First-principles data

HSE06@PBE run on NaSbSe₂ in R3̄m, rhombohedral finished: computed smallest direct gap = 1.433 eV; vs experimental value: NaSbSe2 (Fm-3m): band gap = 1.3 eV (298 K, approximate)
PBE0 run on AgP₂ in P2₁/c, monoclinic finished: computed smallest direct gap = 2.040 eV
DFT-LDA run on MoSSe in P6̄m2, hexagonal finished: computed smallest direct gap = 0.953 eV
r2SCAN+D3(BJ) run on Ga₂InAs₃ in Imm2, orthorhombic, +3% [001] uniaxial strain (remark: doubtful: the gap is so narrow that the bands may be crossed or inverted) finished: computed smallest direct gap = 0.061 eV